Calculated properties

When a gain peak (mostly the O-H stretch of hydrogen-bonded OH bonded to Si; the lower in wavenumber of 2 such) in the infrared difference spectrum (after less before, reacting groups only, field normal to the surface, 20 cm-1 line width) of the step O-H* + SiMe3(OEt) → O-SiMe2(OEt)* + CH4 on amorphous SiO2 with a surface OH density of 4.1 nm⁻² (1.5 nm² cell) is calculated with r2SCAN+rVV10 (remark: not checked against measurements; one small patch, and a learned potential made the glass; the product may have lower forms), the IR band strength gained per cell, quoted for a single line with the same peak height is 78 km/mol.
When a gain peak (mostly the symmetric Ge-H stretch of GeH3 bonded to Si) in the infrared difference spectrum (after less before, reacting groups only, field normal to the surface, 20 cm-1 line width) of the step Ge2H6(g) → GeH3* + GeH3* (at an adatom and the nearest rest atom (bare Si and bare Si)) on 2×2 adatom structure of clean Si(111) (1.5 nm² cell) is calculated with r2SCAN+rVV10 (remark: not checked against measurements; the product may have lower forms), the IR band strength gained per cell, quoted for a single line with the same peak height is 76 km/mol.
We ran r2SCAN+rVV10 on a gain peak (mostly the rock of CH3 bonded to N) in the infrared difference spectrum (after less before, reacting groups only, field normal to the surface, 20 cm-1 line width) of the step Ta(NMe2)5 → Ta(NMe2)4* + NMe2* on pristine Ru(0001) slab (1.0 nm² cell) (remark: not checked against measurements; the product may have lower forms) and found that its IR band strength gained per cell, quoted for a single line with the same peak height is 18 km/mol.
We ran r2SCAN+rVV10 on a gain peak (mostly the bend of OH bonded to Ga and In) in the infrared difference spectrum (after less before, reacting groups only, field normal to the surface, 20 cm-1 line width) of the step O-H* + O-AlCl2* → (O)2AlCl* + HCl (earlier: AlCl3 monomer binds at O-H and loses Cl as HCl) on amorphous InGaZnO4 with a surface OH density of 6.9 nm⁻² (1.2 nm² cell) (remark: not checked against measurements; one small patch, and a learned potential made the glass; other bonds also changed, which the equation doesn't show; the product may have lower forms) and found that its IR band strength gained per cell, quoted for a single line with the same peak height is 2.6 km/mol.
We ran r2SCAN+rVV10 on a gain peak (mostly the antisymmetric deformation of CH3 bonded to In and Mo) in the infrared difference spectrum (after less before, reacting groups only, field normal to the surface, 20 cm-1 line width) of the step InMe3 → InMe2* + Me* on pristine Mo(110) slab (1.1 nm² cell) (remark: not checked against measurements; the product may have lower forms) and found that its IR band strength gained per cell, quoted for a single line with the same peak height is 4.1 km/mol.
When a gain peak (mostly the symmetric C-H stretch of CH3 bonded to N) in the infrared difference spectrum (after less before, reacting groups only, field normal to the surface, 20 cm-1 line width) of the step S-H* + Hf(NMe2)4 → S-Hf(NMe2)3* + HNMe2 on Ge(100)-(2×1), with one SH and one H on each dimer, and every SH on the same side of the row (1.3 nm² cell) is calculated with r2SCAN+rVV10 (remark: not checked against measurements; the product may have lower forms), the IR band strength gained per cell, quoted for a single line with the same peak height is 76 km/mol.